Calculated properties

TlInS2(0001) on a CuInS2(101) substrate / r2SCAN+rVV10 / interface separation energy: 0.443 J m⁻² / shortest distance across the interface: 2.90 angstrom / interface dipole potential: -1.49 eV
Ag(110) on a Cr5B3(101) substrate / r2SCAN+rVV10 / interface separation energy: 2.65 J m⁻² / shortest distance across the interface: 2.21 angstrom / Φ(Ag) − Φ(Cr5B3): -0.230 eV
Na2S(110) on a ScNiBi(110) substrate / r2SCAN+rVV10 with HSE06 band edges / VBM of Na2S relative to ScNiBi: -2.93 eV / CBM of Na2S relative to ScNiBi: 0.452 eV
FeSi(100) on an AgGaSe2(101) substrate / r2SCAN+rVV10 / interface separation energy: 1.36 J m⁻² / shortest distance across the interface: 2.28 angstrom / interface dipole potential: 0.000777 eV